With r²SCAN, we obtain for Sn$_5$Ge$_2$Si$_3$ [Imm2, no. 44] (biaxially strained by -0.8% in the (100) plane) (remark: without LO-TO splitting) an ω$_{max}$(Γ) of 403 cm⁻¹.
With r2SCAN+D3(BJ), we obtain for HfVS$_4$ [P2/m, no. 10] (remark: without LO-TO splitting) an ω$_{max}$(Γ) of 358 cm⁻¹.
With PET-OMAD-S (machine-learned potential), we obtain for MnIr [Pmma, no. 51] (remark: not the ground state; without LO-TO splitting) an ω$_{max}$(Γ) of 277 cm⁻¹.
With GGA-PBEsol, we obtain for CsIn$_2$ClBr$_2$ [I4/mmm, no. 139] (remark: without LO-TO splitting) an ω$_{max}$(Γ) of 135 cm⁻¹.
With PET-OMat-S (machine-learned potential), we obtain for Ti$_2$AlC [R$\bar{3}$m, no. 166] (remark: without LO-TO splitting) an ω$_{max}$(Γ) of 652 cm⁻¹.
Calculations on CdIn$_2$PbO$_6$ [R3, no. 146] with r²SCAN (remark: without LO-TO splitting) yield an ω$_{max}$(Γ) of 596 cm⁻¹.
With HSE, we obtain for Be$_4$Te$_3$Se [Amm2, no. 38] (biaxially strained by +1% in the (010) plane) (remark: without LO-TO splitting) an ω$_{max}$(Γ) of 527 cm⁻¹.
Calculations on Ga2S2Se [Imm2] with PET-OMAD-S (machine-learned potential) (remark: without LO-TO splitting) yield an ω$_{max}$(Γ) of 331 cm⁻¹.